Calculated properties

| compound | space group | case | theory | remark | result |
|---|---|---|---|---|---|
| SiSn | Pnnm | (010) surface, 12.7 Å film, hydrogen-capped | LAK | doubtful: it includes the strain energy of another functional's geometry | surface energy γ relative to the bulk crystal and gas-phase H2 0.206 J/m2 |
| Bi2SSeCl2 | P3m1 | Sb_{Bi} (next to 3 Cl and 3 Se), 1 of 8 replaced | MS1 | doubtful: it includes the strain energy of another functional's geometry | substitution energy E_sub 0.35 eV |
| YAsTe | P4/nmm | - | HSE06 | - | DOS within ~0.4 eV of EF 0.263 states/eV per atom |
| Y4ZnC2Bi | P-6m2 | - | HSE06 | - | DOS within ~0.4 eV of EF 0.515 states/eV per atom |
| CoPtPdNi (100) surface | I-4m2 | 3.8 Å thick film | PBEsol | - | net magnetic moment μ 0.89 μB per atom |
| Fe4Co2SnSi | P-4m2 | - | PBEsol | - | unit-cell edge length a 3.992 Å; unit-cell edge length c 5.857 Å; theoretical density 8.681 g/cc; average nearest-neighbor distance 2.442 Å; mean interatomic distance between iron and its 8 nearest neighbouring atoms 2.477 Å |
| MgNiSi3 | I4mm | V_{Si}^0 (5-fold site), 25 atoms per supercell | r²SCAN | - | DOS within ~0.4 eV of EF 0.337 states/eV per atom |
| Co2PdNi5 (11-20) surface | R3m | 5.0 Å thick film | r²SCAN | - | calculated electronic band gap 0.00 eV |